Calculated properties

Compound, Space group, System, Functional, Remark, Result
In6S7, P21/m, +0.75% biaxial strain in the (001) plane, r2SCAN, -, "energy relative to the unstrained cell 0.613 meV/atom; mean in-plane stress, positive in tension 0.620 GPa"
chalcopyrite InAgTe2, -, -0.5% biaxial strain in the (100) plane, r2SCAN, -, "energy relative to the unstrained cell 0.221 meV/atom; mean in-plane stress, positive in tension -0.207 GPa"
Ta2N, P-31m, +1.2% uniaxial strain along [1-100], PET-MAD-S 1.6 (machine-learned potential), -, "energy relative to the unstrained cell 1.527 meV/atom; uniaxial stress, positive in tension 3.035 GPa"
SnHgCu2Te4, "I-42m, No. 121", +1.2% uniaxial strain along [001], PBEsol, -, "energy relative to the unstrained cell 0.428 meV/atom; uniaxial stress, positive in tension 0.410 GPa"
LaTaN2O, Fmmm, "+1.5% biaxial strain in the (100) plane, other dimensions held", PET-OMAD-S (machine-learned potential), -, "energy relative to the unstrained cell 8.963 meV/atom; mean in-plane stress, positive in tension 7.043 GPa"
TaScO4, "P21, No. 4", +4.5% shear strain between [100] and [010], PBEsol, -, energy relative to the unstrained cell 9.871 meV/atom; shear stress 6.470 GPa
RhV3Hf2, "R-3m, No. 166", -0.5% biaxial strain in the (0001) plane, PET-OMAD-S (machine-learned potential), -, "energy relative to the unstrained cell 0.571 meV/atom; mean in-plane stress, positive in tension -1.173 GPa"
AlGa3As3Sb, "R3m, No. 160", +2.4% biaxial strain in the (0001) plane, N12, -, "energy relative to the unstrained cell 11.27 meV/atom; mean in-plane stress, positive in tension 3.183 GPa"
Hg2Cd2STe3, "P3m1, No. 156", "+1% biaxial strain in the (0001) plane, other dimensions held", rev-vdW-DF2, -, "energy relative to the unstrained cell 1.812 meV/atom; mean in-plane stress, positive in tension 0.840 GPa"
RhBiSe, P213, +1% biaxial strain in the (111) plane, SevenNet-l3i5 (machine-learned potential), -, "energy relative to the unstrained cell 1.718 meV/atom; mean in-plane stress, positive in tension 1.252 GPa"
U4ReOsAl6, P-3m1, +1.5% uniaxial strain along [0001], r2SCAN, doubtful, "energy relative to the unstrained cell 2.373 meV/atom; uniaxial stress, positive in tension 2.670 GPa"
Al5B2P2As5, R3m, +3% biaxial strain in the (0001) plane, MACE-MPA-0 (machine-learned potential), -, "energy relative to the unstrained cell 17.65 meV/atom; mean in-plane stress, positive in tension 4.644 GPa"
PbSn4Se5, "I4/m, No. 87", +1.2% uniaxial strain along [100], r2SCAN, -, "energy relative to the unstrained cell 1.094 meV/atom; uniaxial stress, positive in tension 1.080 GPa"
PbNb5, "Cmmm, No. 65", +2.4% shear strain between [001] and [100], PET-MAD-S 1.6 (machine-learned potential), -, energy relative to the unstrained cell 1.661 meV/atom; shear stress 1.223 GPa
Bi3Sr4Li4Sb, "I4mm, No. 107", +0.75% uniaxial strain along [100], PET-OMAD-S (machine-learned potential), -, "energy relative to the unstrained cell 0.295 meV/atom; uniaxial stress, positive in tension 0.436 GPa"
vacancy-ordered double perovskite Cs2TeBr6, "Fm-3m, No. 225", +0.75% uniaxial strain along [001], PET-MAD-S 1.6 (machine-learned potential), -, "energy relative to the unstrained cell 0.051 meV/atom; uniaxial stress, positive in tension 0.076 GPa"
Al3InP4, "Amm2, No. 38", +2% biaxial strain in the (100) plane, MACE-MPA-0 (machine-learned potential), -, "energy relative to the unstrained cell 9.583 meV/atom; mean in-plane stress, positive in tension 3.427 GPa"
GaNi6Mn, "P4/mmm, No. 123", -0.8% uniaxial strain along [001], LAK, doubtful, "energy relative to the unstrained cell 0.159 meV/atom; uniaxial stress, positive in tension -0.667 GPa"
W6NbTa, "P4/mmm, No. 123", +1% biaxial strain in the (001) plane, PBEsol, -, "energy relative to the unstrained cell 4.195 meV/atom; mean in-plane stress, positive in tension 5.143 GPa"
Au3Y2Si, "Pmm2, No. 25", +1% biaxial strain in the (100) plane, PBEsol, doubtful, energy relative to the unstrained cell 3.472 meV/atom
SnZrPb2O6, "Pmm2, No. 25", +2% biaxial strain in the (001) plane, r2SCAN, -, "energy relative to the unstrained cell 9.755 meV/atom; mean in-plane stress, positive in tension 5.364 GPa"
Ge13SiC2, "Cm, No. 8", -2% uniaxial strain along [001], HISS, -, "energy relative to the unstrained cell 3.975 meV/atom; uniaxial stress, positive in tension -3.482 GPa"
Sr2SiGeH12, "R-3m, No. 166", +2.4% biaxial strain in the (0001) plane, r2SCAN, -, "energy relative to the unstrained cell 2.756 meV/atom; mean in-plane stress, positive in tension 2.004 GPa"
Li3PO4, Pnma, +3% biaxial strain in the (010) plane, r2SCAN, -, "energy relative to the unstrained cell 6.530 meV/atom; mean in-plane stress, positive in tension 3.550 GPa"